Hf4Mn2Fe3Co3 [P-1] was studied in PBEsol, where its average nearest-neighbor distance around Fe (CN = 6) equals 2.420 Å.
Within PBEsol, monoclinic Na₄Zn₂FeCuF₁₂ [Cm] is found to have an average nearest-neighbor distance around Fe (CN = 6) of 2.025 Å and an average nearest-neighbor distance around Cu (CN = 6) of 2.098 Å.